Y2Ni3RuSi4 (yttrium nickel ruthenium silicide) (#115) by r2SCAN meta-GGA -> V/N 15.0 A^3/atom